Calculated properties

| compound | space group | system | theory | remark | result |
|---|---|---|---|---|---|
| 4H-silicon carbide | - | S-for-C substitution complexed with a vanadium-for-Si substitution, 4H polytype, charge +2, spin 1/2, on the quasi-cubic site of C and the quasi-cubic site of Si, about Cs symmetry, nucleus: Si with 4 C at 1.86 to 1.93 Å, 2.67 Å from the atom with the most spin, mean of 2 alike | r2SCAN on HSE06 geometries | the isotropic part lacks core polarization | isotropic part of the ²⁹Si hyperfine tensor -30.2 MHz; b(²⁹Si) (A∥ = a + 2b) -1.38 MHz |
| rhodium silicide (RhSi) | #62 | Co diffusion by exchange with a vacancy, Si sublattice, paired with V_Si, lattice parameters b < a < c, rich limits at the elemental references or the onset of spontaneous vacancy formation, other compounds not considered | RPBE on r2SCAN geometries | the same calculation in r2SCAN missed its lab check; diffusion in real samples may be far faster | activation energy of diffusion with equilibrium vacancies, Rh-rich 1.59 eV; activation energy of diffusion with equilibrium vacancies, Si-rich 3.17 eV |